Calculated properties

We ran r2SCAN on MgAs$_{2}$ (I4$_{1}$22, no. 98) and found that its highest polar longitudinal frequency is 317 cm-1.

We ran r2SCAN on IrSi$_{3}$P$_{2}$ (P1, no. 1) and found that its highest polar longitudinal frequency is 555 cm-1.

When Ba$_{3}$Bi$_{2}$Te$_{2}$S$_{4}$ (R-3m, no. 166) is calculated with r²SCAN and r²SCAN+rVV10, the highest polar longitudinal frequency is 266 cm-1.

We ran r2SCAN on MgCO3 (P321) and found that its highest polar longitudinal frequency is 1603 cm-1.

When BaPt$_{2}$S$_{3}$ (P4$_{1}$2$_{1}$2, no. 92) is calculated with r2SCAN, the highest polar longitudinal frequency is 427 cm-1.

We ran PBEsol+U on V$_{7}$S$_{8}$ (P-1, no. 2) and found that its highest polar longitudinal frequency is 378 cm-1.

When SrAg$_{2}$SnSe$_{4}$ (I222, no. 23) is calculated with r²SCAN and r²SCAN+rVV10, the highest polar longitudinal frequency is 251 cm-1.

When SrCaFe2As2F2 (P4mm) is calculated with r²SCAN and PBEsol+U, the highest polar longitudinal frequency is 398 cm-1.

We ran r²SCAN+U and HSE06 on CaCrF$_{5}$ (P2$_{1}$/c, no. 14) and found that its highest polar longitudinal frequency is 694 cm-1.

When LaY$_{3}$Sc$_{4}$O$_{12}$ (Pm, no. 6) is calculated with r2SCAN, the highest polar longitudinal frequency is 695 cm-1.

When InSbSe$_{3}$ (Cmc2$_{1}$, no. 36) is calculated with r²SCAN and r²SCAN+rVV10, the highest polar longitudinal frequency is 225 cm-1.

We ran r²SCAN and HSE06 on A-site-ordered perovskite SrCu$_{3}$Sn$_{4}$O$_{12}$ and found that its highest polar longitudinal frequency is 712 cm-1.

We ran r²SCAN and r²SCAN+rVV10 on K2SrCdSb2 (Pmc21) and found that its highest polar longitudinal frequency is 168 cm-1.

When Mg3Cr2Si3O12 (Ia-3d) is calculated with r²SCAN+U and HSE06, the highest polar longitudinal frequency is 1030 cm-1.

When Ca$_{5}$VO$_{6}$ (C2/m, no. 12) is calculated with r²SCAN+U and HSE06, the highest polar longitudinal frequency is 583 cm-1.

We ran r²SCAN and HSE06 on CuV$_{2}$O$_{6}$ (C2/c, no. 15) and found that its highest polar longitudinal frequency is 1033 cm-1.

When Na$_{2}$Ti$_{3}$Cl$_{8}$ (C2/m, no. 12) is calculated with r²SCAN+U and HSE06, the highest polar longitudinal frequency is 309 cm-1.

When perovskite CaZrS$_{3}$ is calculated with r2SCAN, the highest polar longitudinal frequency is 397 cm-1.

We ran r²SCAN and HSE06 on Sr7Ir4O19 (P-1) and found that its highest polar longitudinal frequency is 796 cm-1.

When ZrTaVO6 (P42nm) is calculated with r²SCAN+U and HSE06, the highest polar longitudinal frequency is 804 cm-1.

We ran r²SCAN+U and HSE06 on GaAlCrF$_{6}$ (C2, no. 5) and found that its highest polar longitudinal frequency is 663 cm-1.

We ran r2SCAN on CuCdVO$_{4}$ (Cmcm, no. 63) and found that its highest polar longitudinal frequency is 870 cm-1.

We ran r2SCAN on GaHfSbO6 (P42nm) and found that its highest polar longitudinal frequency is 798 cm-1.

We ran r²SCAN+U and HSE06 on Sr2ErMoO6 (P21/c) and found that its highest polar longitudinal frequency is 736 cm-1.

We ran r²SCAN+U and HSE06 on maricite NaNiPO4 (Pnma) and found that its highest polar longitudinal frequency is 1165 cm-1.

When LaCrO4(OH) (P21/c) is calculated with r2SCAN, the highest polar longitudinal frequency is 3718 cm-1.

We ran r²SCAN and r²SCAN+rVV10 on Ba$_{4}$BiSbO (I4mm, no. 107) and found that its highest polar longitudinal frequency is 257 cm-1.

We ran r2SCAN on BaNb$_{2}$N$_{4}$ (Cc, no. 9) and found that its highest polar longitudinal frequency is 927 cm-1.

When ZnBeTe$_{2}$ (Cm, no. 8) is calculated with r²SCAN and r²SCAN+rVV10, the highest polar longitudinal frequency is 482 cm-1.

We ran r²SCAN and r²SCAN+rVV10 on Ba(OH)I (Pnma, no. 62) and found that its highest polar longitudinal frequency is 3762 cm-1.

When Ba$_{2}$V$_{3}$O$_{9}$ (P2$_{1}$, no. 4) is calculated with PBEsol+U, the highest polar longitudinal frequency is 953 cm-1.

When Ag$_{2}$Cu$_{3}$F$_{8}$ (C2/m, no. 12) is calculated with r²SCAN and HSE06, the highest polar longitudinal frequency is 528 cm-1.